Calculated properties

| Compound | Case | Functional | Remark | log10(k/s⁻¹) from the adsorbed state at 250 °C |
|---|---|---|---|---|
| amorphous SiO₂ with 4.1×10¹⁴ OH/cm² | reaction [C2H3O2]* + AlMe3 → Me* + [C2H3O2]AlMe2 (AlMe3 = trimethylaluminium) at a full inhibitor layer of acetic acid (bound by AcOH + OH* → C2H3O2* + H2O; 3.4 per nm²), less one molecule per cell,, 1.45 nm² cell, gas at 10 Pa | transition-state theory on rev-vdW-DF2//r²SCAN+rVV10 | not checked against measurements; from a constrained structure, not a true saddle; one patch of a glass that a learned potential made; the slab has a lower form; with estimated vibrations | 2.2 |